Calculated properties

compound & case & functional & remark & shortest Mo(adsorbate)-H(surface) bond length [Å] & shortest H-bond distance r(H···Cl), surface O-H donor [Å] & largest Δr(Mo–Cl) upon adsorption [Å] \\
\hline
MoCl5 on the OH/H-terminated Si0.5Ge0.5(100) surface (OH on each dimer's Si, H on its Ge, on alternate sides of the row) & molecularly adsorbed at 0.82 per nm² & r2SCAN+rVV10 & the gap nearly closes, so it's sensitive to the cell and method; one random arrangement of the alloy & 1.96 & 2.20 & 0.169 \\